First-principles data

HSE06+D3 predicts that GaBr2I [C2/m] (at 4 GPa) has a calculated E_g of 3.78 eV.

HSE06 gives CaZrO3 (calcium zirconium trioxide) [Cmcm] a calculated E_g of 4.63 eV.

PBEsol predicts that TaVC [P31m] has a room-temperature resistivity of 33.2 μΩ-cm.

PET-MAD-S 1.6 (machine-learned potential) gives KCa2InI6 [R3] a polycrystalline shear modulus in the Voigt-Reuss-Hill approximation of 5.87 GPa, an aggregate Young's modulus Y (VRH) of 15.73 GPa, an elastic tensor component C11 of 25.19 GPa, an elastic tensor component C12 of 15.14 GPa, an elastic tensor component C13 of 12.67 GPa and an elastic tensor component C33 of 18.59 GPa.

LDA+U gives 2H-YCuO2 [P63/mmc] a volume per atom of 14.7 Å^3/atom.

HSE06 gives titanium molybdenum tungsten boride (Ti3Mo2WB6) [C2] a volume per atom of 10.1 Å^3/atom.

PBEsol predicts that intermetallic ZrTiNb4Mo6 [C2/m] has a D(E) averaged from about 0.4 eV below to about 0.4 eV above E_F of 0.960 states/eV per atom.

LDA predicts that CaAl2S4 (calcium thioaluminate) [P-42m] (remark: without LO-TO splitting) has a maximum zone-center phonon frequency (no LO-TO splitting) of 499 1/cm.

When Rb2ZrCl6 (Fm-3m) is measured, the density is 2.94 g/cm³ (298 K). r²SCAN predicts that Rb2ZrCl6 (rubidium hexachlorozirconate) [P-3m1] has a ρ of 3.015 g/cm³, a mean nearest-neighbour distance of 2.720 Å, a cell length a of 7.151 Å, a length of lattice vector c of 5.905 Å and an average of the 6 shortest interatomic distances from the Zr site of 2.474 Å.

HISS+SOC gives magnesium niobium oxide (Mg2Nb2O7) [C2/m] a calculated E_g of 6.01 eV.

r²SCAN gives intermetallic Y3PtZn2 [P-3m1] a volume per atom of 22.0 Å^3/atom.

r²SCAN predicts that rubidium lithium iodide (Rb3Li2I5) [Immm] has an effective mass of electrons of 0.32 m_e.